{"compound": "Cu4O3", "space_group": "I41/amd", "method": "r2SCAN+U", "net magnetic moment μ [μ_B/atom]": 0.00}
{"compound": "Be₂MgP₂", "space_group": "P3̄m1, #164", "method": "diffusion Monte Carlo on cohesion (with LDA's fixed nodes)", "DMC cohesive energy [eV/atom]": 3.53}
{"compound": "As5F3", "space_group": "P-3", "method": "HSE06+D3", "HSE06 bulk modulus [GPa]": 17, "shear modulus (HSE06) [GPa]": 11, "E (HSE06) [GPa]": 27}
{"compound": "Rb2Ni2O5", "space_group": "C2", "method": "r2SCAN+U", "maximum local moment m_max [Bohr magnetons]": 1.81, "net magnetization [T]": 0.00}
{"compound": "Be₃N₄WZn", "space_group": "R3m, #160", "method": "HSE06", "calculated min. direct gap [eV]": 2.69}
{"compound": "Al₂Ni₂O₅", "space_group": "P3̄, #147", "method": "r2SCAN+U", "net magnetic moment μ [μ_B/atom]": 0.00}
{"compound": "AcFe₂Ge₂", "space_group": "I4/mmm, #139", "system": "double counting: fixed, bands: r2scan, kelvin: 600", "method": "r2SCAN+DMFT at 600 K with a fixed double counting, paramagnetic", "DMFT bandgap E_g in the PM phase [eV]": 0.0, "m*/m_band (DMFT)": 1.44, "Sommerfeld coefficient γ per formula unit from DMFT [mJ/(mol K²)]": 9.7, "largest long-lived local moment along one axis in paramagnetic DMFT [Bohr magnetons]": 0.34, "largest instantaneous local magnetic moment along one axis from DMFT [Bohr magnetons]": 1.78}
{"compound": "Lu₂O₅V", "space_group": "Cmcm, #63", "method": "r2SCAN+U", "mass density [g/cm^3]": 8.06, "E_compound − E_competing phases [meV/atom]": 146}
{"compound": "Al₄F₂₂H₈N₂Rb₃Ta", "space_group": "P1, #1", "method": "DD-r2SCANH with spin-orbit coupling", "calculated energy gap [eV]": 10.53}
{"compound": "Al₃Au₄Mg", "space_group": "R3, #146", "method": "r2SCAN", "filled d-band upper edge position [eV]": -4.40}
{"compound": "Pd3Te2", "space_group": "Cmcm", "experiment": "density = 9.87 g/cm³ (Rh3Te2 type, X-ray density, X-ray diffraction)", "method": "r2SCAN", "mass density [g/cm^3]": 9.62, "E_compound − E_competing phases [meV/atom]": 63, "cohesive energy [eV/atom]": 3.70, "DOS at the Fermi level [per eV per atom]": 0.52}
{"compound": "Al₃C", "space_group": "P1, #1", "method": "r2SCAN", "mass density [g/cm^3]": 2.79, "E_compound − E_competing phases [meV/atom]": 79, "cohesive energy [eV/atom]": 4.65, "DOS at the Fermi level [per eV per atom]": 0.16}
{"compound": "Cr2ZnGe", "space_group": "P63/mmc", "method": "r2SCAN", "mass density [g/cm^3]": 6.42, "cohesive energy [eV/atom]": 2.97, "DOS at the Fermi level [per eV per atom]": 0.641}
{"compound": "Pd₅Se₂", "space_group": "C2/c, #15", "method": "r2SCAN", "mass density [g/cm^3]": 9.97, "E_compound − E_competing phases [meV/atom]": 38, "cohesive energy [eV/atom]": 3.85, "DOS at the Fermi level [per eV per atom]": 0.52}
{"compound": "Y2Mo3N6", "space_group": "P-62m", "method": "r2SCAN", "mass density [g/cm^3]": 7.01, "cohesive energy [eV/atom]": 6.00}
{"compound": "AuO₂Sb", "space_group": "P2₁/c, #14", "method": "r2SCAN+rVV10", "mass density [g/cm^3]": 9.87, "E_compound − E_competing phases [meV/atom]": 91, "cohesive energy [eV/atom]": 4.16, "DOS at the Fermi level [per eV per atom]": 0.10}
{"compound": "BiFSn₂", "space_group": "P3m1, #156", "method": "r2SCAN+rVV10", "calculated energy gap [eV]": 0.00}
{"compound": "Al₂MgN₄Si", "space_group": "Pmn2₁, #31", "method": "r2SCAN", "volume per atom [Å^3/atom]": 10.5}
{"compound": "O₂₅P₁₂", "space_group": "Pmn2₁, #31", "method": "r2SCAN+rVV10", "net magnetic moment μ [μ_B/atom]": 0.00}
{"compound": "BaU2O6", "space_group": "P4/mmm", "method": "r2SCAN+U", "net magnetic moment μ [μ_B/atom]": 0.00}
{"compound": "FO₄PSn₂", "space_group": "P2₁/c, #14", "method": "r2SCAN+rVV10", "mass density [g/cm^3]": 4.58, "E_compound − E_competing phases [meV/atom]": 0, "cohesive energy [eV/atom]": 4.95}
{"compound": "Mg3IrO5", "space_group": "P-1", "method": "r2SCAN", "maximum local moment m_max [Bohr magnetons]": 0.46, "net magnetization [T]": 0.00, "magnetic energy difference ΔE = E_other − E_FM (lowest-energy other order) [meV per magnetic atom]": -20}
{"compound": "Cr₃NaO₈", "space_group": "C2/m, #12", "method": "r2SCAN+U", "ΔH_f [eV/atom]": -1.92}
{"compound": "Ti2VO6", "space_group": "P42/mnm", "method": "r2SCAN+U", "maximum local moment m_max [Bohr magnetons]": 0.81, "net magnetization [T]": 0.00, "magnetic energy difference ΔE = E_other − E_FM (lowest-energy other order) [meV per magnetic atom]": -2}